## bare Ru(0001), reaction HfCp(NMe2)3 → C11H22HfN3* + H* (by C-H scission; HfCp(NMe2)3 = (cyclopentadienyl)tris(dimethylamido)hafnium) at a full inhibitor layer of HCOOH (bound by HCOOH → CHO2* + ½ H2; 7.6 per nm²), less one molecule per cell,, 1.57 nm² cell, gas at 10 Pa
transition-state theory on optB88-vdW//r2SCAN+rVV10 results
remark: not checked against measurements; a product has no bond to the surface, and might desorb; an unconfirmed saddle; the inhibitors move aside, over an unknown barrier; with estimated vibrations
log10 of the reverse rate constant in s⁻¹ (250 °C): 11.6

## clean (110) surface of tungsten, reaction CH3O3S* → CH3O2S* + O* at a full inhibitor layer of methanesulfonic acid (bound by MeSO3H → CH3SO3* + ½ H2; 6.1 per nm²), 1.48 nm² periodic slab model
transition-state theory on r2SCAN+rVV10 results
remark: this method missed its lab check on layers' densities and losses; the products may lie far above their lowest places
log10 of the reverse rate constant in s⁻¹ (250 °C): -9.8

## clean (110) surface of molybdenum, reaction Mo(cht)(CO)3 → Mo(cht)(CO)2* + CO* (Mo(cht)(CO)3 = tricarbonyl(cycloheptatriene)molybdenum), 1.12 nm² supercell, gas pressure 10 Pa
transition-state theory on optB88-vdW//r2SCAN+rVV10 results
remark: r2SCAN+rVV10 missed its lab check on sticking probabilities; a higher saddle may lie on the way
log10 of the reverse rate constant in s⁻¹ (250 °C): 6.3

## amorphous HfO2 with 6.7 OH per nm², reaction O-H* + Hf(NMe2)4 → O-Hf(NMe2)3* + HNMe2 (Hf(NMe2)4 = tetrakis(dimethylamido)hafnium) at a full inhibitor layer of butylphosphonic acid (bound by BuPO3H2 + OH* → PC4H10O3* + H2O; 3.3 per nm²), less one molecule per cell,, 1.19 nm² cell, gas at 10 Pa
transition-state theory on HSE06-D3(BJ)//r2SCAN+rVV10 results
remark: not checked against measurements; one patch of a glass that a learned potential made; other bonds change too; with estimated vibrations
log10 of the reverse rate constant in s⁻¹ (250 °C): -1.6

## TiN (100), bare, reaction [C2H3O2]* + WF6 → F* + [C2H3O2]WF5* at a full inhibitor layer of acetic acid (bound by AcOH → C2H3O2* + ½ H2; 5.6 per nm²), less one molecule per cell,, 1.78 nm² supercell, gas pressure 10 Pa
transition-state theory on rev-vdW-DF2//r2SCAN+rVV10 results
remark: not checked against measurements; from a constrained structure, not a true saddle; other bonds change too; with estimated vibrations
log10 of the reverse rate constant in s⁻¹ (400 °C): 8.8

## clean (0001) surface of cobalt, reaction CoCp2 → Co(C5H5)* + C5H5* (CoCp2 = bis(cyclopentadienyl)cobalt), 0.84 nm² supercell, gas pressure 10 Pa
transition-state theory on r2SCAN+rVV10 results
remark: this method missed its lab check on sticking probabilities; from a constrained structure, not a true saddle; with estimated vibrations
log10 of the reverse rate constant in s⁻¹ (250 °C): -5.6
log10 of the reaction probability per collision (250 °C): 0.0

## AlN(0001), with NH2 on three in four of the top Al atoms and NH3 on the rest, reaction N-H* + MoO2Cl2 → N-MoO2Cl* + HCl, 1.00 nm² cell, gas at 10 Pa
transition-state theory on ωB97M-V//r2SCAN+rVV10 results
remark: r2SCAN+rVV10 missed its lab check on sticking probabilities; a higher saddle may lie on the way; a lower path may exist; other bonds change too; the adsorbed by-product has given its proton to another atom; the polar slab has an unscreened field; the saddle may be that of another motion
log10 of the reverse rate constant in s⁻¹ (250 °C): 3.7

## hydroxylated m-ZrO2(-111) slab carrying 4.5 bridging OH per nm², reaction O-H* + MoO2Br2 → O-MoO2Br* + HBr, 1.33 nm² supercell, gas pressure 10 Pa
transition-state theory on r2SCAN+rVV10 results
remark: this method missed its lab check on sticking probabilities; with estimated vibrations
log10 of the reverse rate constant in s⁻¹ (250 °C): 10.7
log10 of the reaction probability per collision (250 °C): 0.0

## a-Al2O3 with a surface OH coverage of 7.2 per nm², reaction O-H* + Si(nPr)Cl3 → O-Si(nPr)Cl2* + HCl (Si(nPr)Cl3 = trichloro(propyl)silane), 1.11 nm² supercell, gas pressure 10 Pa
transition-state theory on optB88-vdW//r2SCAN+rVV10 results
remark: r2SCAN+rVV10 missed its lab check on sticking probabilities; one patch of a glass that a learned potential made; other bonds change too; the slab has a lower form
log10 of the reverse rate constant in s⁻¹ (250 °C): 3.9
log10 of the reaction probability per collision (250 °C): -0.1

## clean NiSi(010) facet (space group No. 62 in the Pnma setting, shortest lattice vector b), reaction MoCl5 → MoCl4* + Cl* at a full inhibitor layer of (dimethylamino)trimethylsilane (bound by SiMe3(NMe2) → SiC5H14N* + ½ H2; 0.9 per nm²), 1.13 nm² supercell, gas pressure 10 Pa
transition-state theory on r2SCAN+rVV10 results
remark: not checked against measurements; an unconfirmed saddle; other bonds change too; the slab has a lower form; with estimated vibrations
log10 of the reverse rate constant in s⁻¹ (400 °C): 9.6

## non-crystalline Si3N4 with 4.3 surface NH2 and 4.3 surface NH per square nanometer, reaction FC6H4NH2 → C6H5FN* + H* (by N-H scission, opening one of the surface's Si-N bonds), 1.16 nm² supercell, gas pressure 10 Pa
transition-state theory on rev-vdW-DF2//r2SCAN+rVV10 results
remark: this method missed its lab check on sticking probabilities; a lower path may exist; its edge-sharing tetrahedra may be unusually reactive; one patch of a glass that a learned potential made; the slab has a lower form
log10 of the reverse rate constant in s⁻¹ (250 °C): 0.9

## Ru(0001) surface covered by disordered RuO2 with 3.8 OH/nm² (Ru native-oxide model), reaction O-H* + HfCl4 → O-HfCl3* + HCl, 1.57 nm² supercell, gas pressure 10 Pa
transition-state theory on optB88-vdW//r2SCAN+rVV10 results
remark: r2SCAN+rVV10 missed its lab check on sticking probabilities; a structure isn't fully relaxed; its electronic state is in doubt; one patch of a glass that a learned potential made; with estimated vibrations
log10 of the reverse rate constant in s⁻¹ (250 °C): 12.5
log10 of the reaction probability per collision (250 °C): 0.0

## clean (111) surface of copper, reaction HfCp2Cl2 → Hf(C5H5)2Cl* + Cl* (HfCp2Cl2 = dichlorobis(cyclopentadienyl)hafnium) at a full inhibitor layer of butanethiol (bound by BuSH → C4H9S* + ½ H2; 6.1 per nm²), less one molecule per cell,, 1.48 nm² supercell, gas pressure 10 Pa
transition-state theory on optB88-vdW//r2SCAN+rVV10 results
remark: not checked against measurements; a product has no bond to the surface, and might desorb; a surface atom is drawn up, over an unknown barrier; an unconfirmed saddle; its electronic state is in doubt; the inhibitors move aside, over an unknown barrier; with estimated vibrations
log10 of the reverse rate constant in s⁻¹ (250 °C): 5.2

## amorphous Ta2O5 with 4.7 OH per nm², reaction O-H* + MoO2Br2 → O-MoO2Br* + HBr, 1.27 nm² cell, gas at 10 Pa
transition-state theory on ωB97M-V//r2SCAN+rVV10 results
remark: r2SCAN+rVV10 missed its lab check on sticking probabilities; a lower path may exist; one patch of a glass that a learned potential made; the product isn't quite the equation's; the slab has a lower form; with estimated vibrations
log10 of the reverse rate constant in s⁻¹ (250 °C): 9.6

## pristine C54-TiSi2(001), reaction MoO2Cl2 → MoO2Cl* + Cl* at a full inhibitor layer of butanethiol (bound by BuSH → C4H9S* + H*; 5.1 per nm²), less one molecule per cell,, 1.57 nm² supercell, gas pressure 10 Pa
transition-state theory on optB88-vdW//r2SCAN+rVV10 results
remark: not checked against measurements; from a constrained structure, not a true saddle; other bonds change too; the slab has a lower form; with estimated vibrations
log10 of the reverse rate constant in s⁻¹ (400 °C): 11.3

## amorphous SiO2 with 4.1 OH per nm², reaction O-H* + Hf(OiPr)4 → O-Hf(OiPr)3* + iPrOH (Hf(OiPr)4 = tetraisopropoxohafnium) at a full inhibitor layer of bis(dimethylamino)dimethylsilane (bound by SiMe2(NMe2)2 + H* → SiC4H12N* + C2H7N; 2.1 per nm²), less one molecule per cell,, 1.45 nm² cell, gas at 10 Pa
transition-state theory on HSE06-D3(BJ)//r2SCAN+rVV10 results
remark: not checked against measurements; an unconfirmed saddle; one patch of a glass that a learned potential made; the reference layer relaxed to a lower form; the slab has a lower form; with estimated vibrations
log10 of the reverse rate constant in s⁻¹ (250 °C): 5.5
log10 of the reaction probability per collision (250 °C): 0.0

## NiAl (110), bare, reaction [C6H6N]* + MoCl5 → Cl* + [C6H6N]MoCl4 at a full inhibitor layer of aniline (bound by aniline → C6H6N* + ½ H2; 4.3 per nm²), 0.92 nm² supercell, gas pressure 10 Pa
transition-state theory on rev-vdW-DF2//r2SCAN+rVV10 results
remark: not checked against measurements; a lower path may exist; from a constrained structure, not a true saddle; other bonds change too; the top may be a constrained point on the way into the layer; with estimated vibrations
log10 of the reverse rate constant in s⁻¹ (400 °C): -6.8

## amorphous MoO3 with 4.1 OH per nm² (a model of molybdenum's native oxide), reaction [C2H5O]* + MoCl5 → Cl* + [C2H5O]MoCl4 at a full inhibitor layer of ethanol (bound by EtOH + OH* → C2H5O* + H2O; 3.4 per nm²), 1.46 nm² cell, gas at 10 Pa
transition-state theory on optB88-vdW//r2SCAN+rVV10 results
remark: not checked against measurements; from a constrained structure, not a true saddle; in the adsorbed product the ligand only bridges to the surface; one patch of a glass that a learned potential made; the products lie above the transition state; with estimated vibrations
log10 of the reverse rate constant in s⁻¹ (400 °C): 11.3

## a-WO3 with 4.1 OH/nm² (W native oxide model), reaction RuO4 → RuO4 (which only trades O with the surface, and is left with no bond to it), 1.46 nm² supercell, gas pressure 10 Pa
transition-state theory on rev-vdW-DF2//r2SCAN+rVV10 results
remark: this method missed its lab check on sticking probabilities; a product has no bond to the surface, and might desorb; one patch of a glass that a learned potential made; the saddle covers only part of the step; the saddle may be that of another motion
log10 of the reverse rate constant in s⁻¹ (250 °C): 2.1

## Cu2O(100) with a bridging OH density of 5.6 nm⁻², as a model of the native oxide on Cu, reaction O-H* + RuO4 → O-RuO3(OH)*, 1.43 nm² supercell, gas pressure 10 Pa
transition-state theory on optB88-vdW//r2SCAN+rVV10 results
remark: r2SCAN+rVV10 missed its lab check on sticking probabilities; a lower path may exist; a structure isn't fully relaxed; its electronic state is in doubt; the path was followed in a higher electronic state
log10 of the reverse rate constant in s⁻¹ (250 °C): 8.5